Task: estimate the r2SCAN+rVV10 result for InGeTe₃ (space group P-31m).
Answer: phonon contribution to the Helmholtz free energy (T = 50 K) 20 meV atom⁻¹, phonon contribution to the Helmholtz free energy (T = 100 K) 12 meV atom⁻¹, phonon contribution to the Helmholtz free energy (T = 200 K) -17 meV atom⁻¹, phonon contribution to the Helmholtz free energy (T = 298 K) -57 meV atom⁻¹, phonon contribution to the Helmholtz free energy (T = 600 K) -226 meV atom⁻¹ and phonon contribution to the Helmholtz free energy (T = 1000 K) -509 meV atom⁻¹

Q: What does DFT (r2SCAN) give for wurtzite beryllium selenide (space group P6₃mc)?
A: The phonon contribution to the Helmholtz free energy (T = 50 K) is 60 meV atom⁻¹, the phonon contribution to the Helmholtz free energy (T = 100 K) is 58 meV atom⁻¹, the phonon contribution to the Helmholtz free energy (T = 200 K) is 48 meV atom⁻¹, the phonon contribution to the Helmholtz free energy (T = 298 K) is 30 meV atom⁻¹, the phonon contribution to the Helmholtz free energy (T = 600 K) is -63 meV atom⁻¹ and the phonon contribution to the Helmholtz free energy (T = 1000 K) is -243 meV atom⁻¹.

Task: estimate the r2SCAN+rVV10 result for AsSeS (space group P2₁).
Answer: phonon contribution to the Helmholtz free energy (T = 50 K) 30 meV atom⁻¹, phonon contribution to the Helmholtz free energy (T = 100 K) 24 meV atom⁻¹, phonon contribution to the Helmholtz free energy (T = 200 K) 0.0 meV atom⁻¹, phonon contribution to the Helmholtz free energy (T = 298 K) -35 meV atom⁻¹, phonon contribution to the Helmholtz free energy (T = 600 K) -184 meV atom⁻¹ and phonon contribution to the Helmholtz free energy (T = 1000 K) -440 meV atom⁻¹

Q: What does DFT (r2SCAN) give for HfTi₅N₅ (space group C2/m)?
A: The phonon contribution to the Helmholtz free energy (T = 50 K) is 70 meV atom⁻¹, the phonon contribution to the Helmholtz free energy (T = 100 K) is 69 meV atom⁻¹, the phonon contribution to the Helmholtz free energy (T = 200 K) is 62 meV atom⁻¹, the phonon contribution to the Helmholtz free energy (T = 298 K) is 49 meV atom⁻¹, the phonon contribution to the Helmholtz free energy (T = 600 K) is -29 meV atom⁻¹ and the phonon contribution to the Helmholtz free energy (T = 1000 K) is -187 meV atom⁻¹.

Q: What does DFT (r2SCAN) give for yttrium disilicide (space group C2/m)?
A: The phonon contribution to the Helmholtz free energy (T = 50 K) is 44 meV atom⁻¹, the phonon contribution to the Helmholtz free energy (T = 100 K) is 42 meV atom⁻¹, the phonon contribution to the Helmholtz free energy (T = 200 K) is 30 meV atom⁻¹, the phonon contribution to the Helmholtz free energy (T = 298 K) is 8 meV atom⁻¹, the phonon contribution to the Helmholtz free energy (T = 600 K) is -101 meV atom⁻¹ and the phonon contribution to the Helmholtz free energy (T = 1000 K) is -303 meV atom⁻¹.

Q: What does DFT (r2SCAN) give for Ca₄Ta₆O₁₉ (space group I23)?
A: The phonon contribution to the Helmholtz free energy (T = 50 K) is 65 meV atom⁻¹, the phonon contribution to the Helmholtz free energy (T = 100 K) is 63 meV atom⁻¹, the phonon contribution to the Helmholtz free energy (T = 200 K) is 52 meV atom⁻¹, the phonon contribution to the Helmholtz free energy (T = 298 K) is 33 meV atom⁻¹, the phonon contribution to the Helmholtz free energy (T = 600 K) is -60 meV atom⁻¹ and the phonon contribution to the Helmholtz free energy (T = 1000 K) is -238 meV atom⁻¹.

Q: What does r2SCAN+U give for NaSrCrF₆ (space group P2₁/c)?
A: The phonon contribution to the Helmholtz free energy (T = 50 K) is 49 meV atom⁻¹, the phonon contribution to the Helmholtz free energy (T = 100 K) is 46 meV atom⁻¹, the phonon contribution to the Helmholtz free energy (T = 200 K) is 32 meV atom⁻¹, the phonon contribution to the Helmholtz free energy (T = 298 K) is 9 meV atom⁻¹, the phonon contribution to the Helmholtz free energy (T = 600 K) is -100 meV atom⁻¹ and the phonon contribution to the Helmholtz free energy (T = 1000 K) is -302 meV atom⁻¹.

Q: What does r2SCAN+rVV10 give for HfTeSe (space group C2/m)?
A: The phonon contribution to the Helmholtz free energy (T = 50 K) is 22 meV atom⁻¹, the phonon contribution to the Helmholtz free energy (T = 100 K) is 16 meV atom⁻¹, the phonon contribution to the Helmholtz free energy (T = 200 K) is -10 meV atom⁻¹, the phonon contribution to the Helmholtz free energy (T = 298 K) is -47 meV atom⁻¹, the phonon contribution to the Helmholtz free energy (T = 600 K) is -204 meV atom⁻¹ and the phonon contribution to the Helmholtz free energy (T = 1000 K) is -473 meV atom⁻¹.

Q: What does DFT (r2SCAN) give for YHf₂F₁₁ (space group Ibam)?
A: The phonon contribution to the Helmholtz free energy (T = 50 K) is 51 meV atom⁻¹, the phonon contribution to the Helmholtz free energy (T = 100 K) is 49 meV atom⁻¹, the phonon contribution to the Helmholtz free energy (T = 200 K) is 37 meV atom⁻¹, the phonon contribution to the Helmholtz free energy (T = 298 K) is 15 meV atom⁻¹, the phonon contribution to the Helmholtz free energy (T = 600 K) is -89 meV atom⁻¹ and the phonon contribution to the Helmholtz free energy (T = 1000 K) is -284 meV atom⁻¹.

Q: What does r2SCAN+rVV10 give for KSmSe₂ (space group R-3m)?
A: The phonon contribution to the Helmholtz free energy (T = 50 K) is 22 meV atom⁻¹, the phonon contribution to the Helmholtz free energy (T = 100 K) is 17 meV atom⁻¹, the phonon contribution to the Helmholtz free energy (T = 200 K) is -8 meV atom⁻¹, the phonon contribution to the Helmholtz free energy (T = 298 K) is -44 meV atom⁻¹, the phonon contribution to the Helmholtz free energy (T = 600 K) is -199 meV atom⁻¹ and the phonon contribution to the Helmholtz free energy (T = 1000 K) is -464 meV atom⁻¹.

Q: What does DFT (r2SCAN) give for KCN7 (space group P21/c)?
A: The phonon contribution to the Helmholtz free energy (T = 50 K) is 119 meV atom⁻¹, the phonon contribution to the Helmholtz free energy (T = 100 K) is 116 meV atom⁻¹, the phonon contribution to the Helmholtz free energy (T = 200 K) is 104 meV atom⁻¹, the phonon contribution to the Helmholtz free energy (T = 298 K) is 85 meV atom⁻¹, the phonon contribution to the Helmholtz free energy (T = 600 K) is 2 meV atom⁻¹ and the phonon contribution to the Helmholtz free energy (T = 1000 K) is -154 meV atom⁻¹.

Task: estimate the DFT (r2SCAN) result for lanthanum niobate (space group I4₁/a).
Answer: phonon contribution to the Helmholtz free energy (T = 50 K) 63 meV atom⁻¹, phonon contribution to the Helmholtz free energy (T = 100 K) 61 meV atom⁻¹, phonon contribution to the Helmholtz free energy (T = 200 K) 49 meV atom⁻¹, phonon contribution to the Helmholtz free energy (T = 298 K) 30 meV atom⁻¹, phonon contribution to the Helmholtz free energy (T = 600 K) -65 meV atom⁻¹ and phonon contribution to the Helmholtz free energy (T = 1000 K) -246 meV atom⁻¹

Task: estimate the DFT (r2SCAN) result for Co₂ZrAl (space group Fm-3m).
Answer: phonon contribution to the Helmholtz free energy (T = 50 K) 40 meV atom⁻¹, phonon contribution to the Helmholtz free energy (T = 100 K) 39 meV atom⁻¹, phonon contribution to the Helmholtz free energy (T = 200 K) 26 meV atom⁻¹, phonon contribution to the Helmholtz free energy (T = 298 K) 4 meV atom⁻¹, phonon contribution to the Helmholtz free energy (T = 600 K) -107 meV atom⁻¹ and phonon contribution to the Helmholtz free energy (T = 1000 K) -312 meV atom⁻¹

Q: What does DFT (r2SCAN) give for Hf₃Zn₃N (space group Fd-3m)?
A: The phonon contribution to the Helmholtz free energy (T = 50 K) is 35 meV atom⁻¹, the phonon contribution to the Helmholtz free energy (T = 100 K) is 32 meV atom⁻¹, the phonon contribution to the Helmholtz free energy (T = 200 K) is 13 meV atom⁻¹, the phonon contribution to the Helmholtz free energy (T = 298 K) is -15 meV atom⁻¹, the phonon contribution to the Helmholtz free energy (T = 600 K) is -146 meV atom⁻¹ and the phonon contribution to the Helmholtz free energy (T = 1000 K) is -377 meV atom⁻¹.

Task: estimate the DFT (r2SCAN) result for potassium pentafluoroaluminate (space group P4/mmm).
Answer: phonon contribution to the Helmholtz free energy (T = 50 K) 51 meV atom⁻¹, phonon contribution to the Helmholtz free energy (T = 100 K) 48 meV atom⁻¹, phonon contribution to the Helmholtz free energy (T = 200 K) 34 meV atom⁻¹, phonon contribution to the Helmholtz free energy (T = 298 K) 11 meV atom⁻¹, phonon contribution to the Helmholtz free energy (T = 600 K) -98 meV atom⁻¹ and phonon contribution to the Helmholtz free energy (T = 1000 K) -300 meV atom⁻¹

Q: What does DFT (r2SCAN) give for Sr₉Cu₂Zn₄O₁₄ (space group C2/m)?
A: The phonon contribution to the Helmholtz free energy (T = 50 K) is 48 meV atom⁻¹, the phonon contribution to the Helmholtz free energy (T = 100 K) is 45 meV atom⁻¹, the phonon contribution to the Helmholtz free energy (T = 200 K) is 32 meV atom⁻¹, the phonon contribution to the Helmholtz free energy (T = 298 K) is 9 meV atom⁻¹, the phonon contribution to the Helmholtz free energy (T = 600 K) is -100 meV atom⁻¹ and the phonon contribution to the Helmholtz free energy (T = 1000 K) is -301 meV atom⁻¹.

Q: What does r2SCAN+rVV10 give for Si2TeSe3 (space group Cm)?
A: The phonon contribution to the Helmholtz free energy (T = 50 K) is 36 meV atom⁻¹, the phonon contribution to the Helmholtz free energy (T = 100 K) is 30 meV atom⁻¹, the phonon contribution to the Helmholtz free energy (T = 200 K) is 8 meV atom⁻¹, the phonon contribution to the Helmholtz free energy (T = 298 K) is -25 meV atom⁻¹, the phonon contribution to the Helmholtz free energy (T = 600 K) is -165 meV atom⁻¹ and the phonon contribution to the Helmholtz free energy (T = 1000 K) is -410 meV atom⁻¹.

Q: What does r2SCAN+U give for FeAlO₃ (space group Pna2₁)?
A: The phonon contribution to the Helmholtz free energy (T = 50 K) is 80 meV atom⁻¹, the phonon contribution to the Helmholtz free energy (T = 100 K) is 79 meV atom⁻¹, the phonon contribution to the Helmholtz free energy (T = 200 K) is 74 meV atom⁻¹, the phonon contribution to the Helmholtz free energy (T = 298 K) is 62 meV atom⁻¹, the phonon contribution to the Helmholtz free energy (T = 600 K) is -6 meV atom⁻¹ and the phonon contribution to the Helmholtz free energy (T = 1000 K) is -151 meV atom⁻¹.

Q: What does DFT (r2SCAN) give for CaScIrO6 (space group P-31c)?
A: The phonon contribution to the Helmholtz free energy (T = 50 K) is 65 meV atom⁻¹, the phonon contribution to the Helmholtz free energy (T = 100 K) is 64 meV atom⁻¹, the phonon contribution to the Helmholtz free energy (T = 200 K) is 54 meV atom⁻¹, the phonon contribution to the Helmholtz free energy (T = 298 K) is 38 meV atom⁻¹, the phonon contribution to the Helmholtz free energy (T = 600 K) is -50 meV atom⁻¹ and the phonon contribution to the Helmholtz free energy (T = 1000 K) is -221 meV atom⁻¹.

Q: What does DFT (r2SCAN) give for Sr₂TmTaO₆ (space group P2₁/c)?
A: The phonon contribution to the Helmholtz free energy (T = 50 K) is 55 meV atom⁻¹, the phonon contribution to the Helmholtz free energy (T = 100 K) is 53 meV atom⁻¹, the phonon contribution to the Helmholtz free energy (T = 200 K) is 41 meV atom⁻¹, the phonon contribution to the Helmholtz free energy (T = 298 K) is 20 meV atom⁻¹, the phonon contribution to the Helmholtz free energy (T = 600 K) is -82 meV atom⁻¹ and the phonon contribution to the Helmholtz free energy (T = 1000 K) is -274 meV atom⁻¹.

Task: estimate the r2SCAN+U+rVV10 result for Rb₃Mo₂Cl₉ (space group P6₃/mmc).
Answer: phonon contribution to the Helmholtz free energy (T = 50 K) 26 meV atom⁻¹, phonon contribution to the Helmholtz free energy (T = 100 K) 20 meV atom⁻¹, phonon contribution to the Helmholtz free energy (T = 200 K) -5 meV atom⁻¹, phonon contribution to the Helmholtz free energy (T = 298 K) -41 meV atom⁻¹, phonon contribution to the Helmholtz free energy (T = 600 K) -195 meV atom⁻¹ and phonon contribution to the Helmholtz free energy (T = 1000 K) -458 meV atom⁻¹

Task: estimate the r2SCAN+rVV10 result for MgSeO₃·6H₂O (space group R3).
Answer: phonon contribution to the Helmholtz free energy (T = 50 K) 197 meV atom⁻¹, phonon contribution to the Helmholtz free energy (T = 100 K) 195 meV atom⁻¹, phonon contribution to the Helmholtz free energy (T = 200 K) 189 meV atom⁻¹, phonon contribution to the Helmholtz free energy (T = 298 K) 178 meV atom⁻¹, phonon contribution to the Helmholtz free energy (T = 600 K) 121 meV atom⁻¹ and phonon contribution to the Helmholtz free energy (T = 1000 K) 5 meV atom⁻¹

Q: What does r2SCAN+rVV10 give for CsRbVS₃ (space group C2/m)?
A: The phonon contribution to the Helmholtz free energy (T = 50 K) is 32 meV atom⁻¹, the phonon contribution to the Helmholtz free energy (T = 100 K) is 26 meV atom⁻¹, the phonon contribution to the Helmholtz free energy (T = 200 K) is 2 meV atom⁻¹, the phonon contribution to the Helmholtz free energy (T = 298 K) is -33 meV atom⁻¹, the phonon contribution to the Helmholtz free energy (T = 600 K) is -180 meV atom⁻¹ and the phonon contribution to the Helmholtz free energy (T = 1000 K) is -435 meV atom⁻¹.

Q: What does DFT (r2SCAN) give for ordered Ba₀.₅Sr₁.₅Ge (space group Pmc2₁)?
A: The phonon contribution to the Helmholtz free energy (T = 50 K) is 16 meV atom⁻¹, the phonon contribution to the Helmholtz free energy (T = 100 K) is 8 meV atom⁻¹, the phonon contribution to the Helmholtz free energy (T = 200 K) is -22 meV atom⁻¹, the phonon contribution to the Helmholtz free energy (T = 298 K) is -65 meV atom⁻¹, the phonon contribution to the Helmholtz free energy (T = 600 K) is -241 meV atom⁻¹ and the phonon contribution to the Helmholtz free energy (T = 1000 K) is -534 meV atom⁻¹.